DFT results

DFT-PBE predicts that PdPt3Si2Ge2 (space group Pm, no. 6) (1/1 superlattice) (remark: doubtful: it includes the strain energy of another functional's geometry) has a heat of formation of -0.5 eV per atom.
MACE-MPA-0 (machine-learned potential) predicts that PtVNi (space group P4/nmm, no. 129) (1/1 superlattice) has a heat of formation of 0.2 eV per atom.
optB88-vdW gives CaSrSi (space group Pnma) (remark: doubtful: it includes the strain energy of another functional's geometry) a heat of formation of -0.4 eV per atom.
SevenNet-0+D3(BJ) (machine-learned potential) predicts that a two-dimensional crystal of platinum(IV) oxide (PtO2) has a heat of formation of -0.4 eV per atom.
DFT-PBEsol predicts that BaAsBr (space group Cc, no. 9) has a heat of formation of -1.0 eV per atom.
rSCAN predicts that AgNaSe (space group P4/nmm, no. 129) (1/1 superlattice) (remark: doubtful: it includes the strain energy of another functional's geometry) has a heat of formation of -0.6 eV per atom.
DFT-PBEsol predicts that In4P2SbAs (space group P-4m2, no. 115) (1/1 superlattice) (remark: doubtful: it includes the strain energy of another functional's geometry) has a heat of formation of -0.1 eV per atom.
PET-MAD-S 1.6 (machine-learned potential) predicts that ordered Zn0.5Cd0.5Te (space group P-4m2, no. 115) has a heat of formation of -0.6 eV per atom.
PBE+D3(BJ) gives Sn2SSeTe2 (space group P3m1, no. 156) a heat of formation of -0.2 eV per atom.
DFT-PBEsol predicts that ScLiSeS (space group P-6m2, no. 187) (3/3 superlattice) has a heat of formation of -1.5 eV per atom.
DFT-r2SCAN predicts that SnHf2SiO8 (space group I-4m2, no. 119) has a heat of formation of -3.0 eV per atom.
DFT (LDA) predicts that BiAuNCl (space group R3m, no. 160) (remark: doubtful: it includes the strain energy of another functional's geometry) has a heat of formation of 0.4 eV per atom.
WC gives HfTiGe2Si2 (space group F222) (1 + 1 superlattice) (remark: doubtful: it includes the strain energy of another functional's geometry) a heat of formation of -0.5 eV per atom.
DFT (LDA) gives B4 magnesium selenide a heat of formation of -1.2 eV per atom. Experimentally, MgSe (phase not stated) has a formation enthalpy of -272.9 kJ/mol.
DFT-r2SCAN gives TaWMo4 (space group Cmmm) (1 + 1 superlattice) a heat of formation of 0.0 eV per atom.
DFT-PBEsol predicts that Ni4SiGe3 (space group Pm) has a heat of formation of -0.4 eV per atom.
DFT-PBE predicts that Hg2ZnSTe2 (space group P3m1, no. 156) has a heat of formation of -0.2 eV per atom.
MACE-MPA-0 (machine-learned potential) gives ordered Cs0.5Na0.5Au (space group P4/mmm, no. 123) a heat of formation of -0.3 eV per atom.
RPBE gives bismuth scandium oxide (BiScO3) (space group R3c, no. 161) (remark: doubtful: it includes the strain energy of another functional's geometry) a heat of formation of -2.2 eV per atom.
DFT-PBEsol predicts that infinite-layer FeCaO2 (space group P4/mmm, no. 123) has a heat of formation of -2.1 eV per atom.
PET-OMAD-S (machine-learned potential) predicts that Pb2CSn (space group P3m1, no. 156) has a heat of formation of 0.8 eV per atom.
MACE-MPA-0 (machine-learned potential) predicts that Au4Na2KCs (space group Pmmm, no. 47) (1/1 superlattice) has a heat of formation of -0.3 eV per atom.
SCAN gives InPd2Ni2Au2Ge (space group P3m1, no. 156) (1/1 superlattice) (remark: doubtful: it includes the strain energy of another functional's geometry) a heat of formation of 0.1 eV per atom.
PET-OMat-S (machine-learned potential) predicts that FeCrCN (space group P-6m2, no. 187) (3/3 superlattice) has a heat of formation of 0.0 eV per atom.